Simulation summary

Compound	Theory	Remark	Log10 of an upper bound on the rate constant in cm³ molecule⁻¹ s⁻¹ (100 °C, high-pressure limit)	Log10 of an upper bound on the rate constant in cm³ molecule⁻¹ s⁻¹ (200 °C, high-pressure limit)	Log10 of an upper bound on the rate constant in cm³ molecule⁻¹ s⁻¹ (300 °C, high-pressure limit)	Log10 of an upper bound on the rate constant in cm³ molecule⁻¹ s⁻¹ (400 °C, high-pressure limit)
gas-phase ligand-exchange reaction Sc(N(CH3)2)3 + BH3 → ScH(N(CH3)2)2 + BH2N(CH3)2	collision theory for hard spheres 5 Å across	not checked against measurements; no saddle was found, and the real rate may be far lower; the pair may be trapped as a complex	-9.2	-9.2	-9.1	-9.1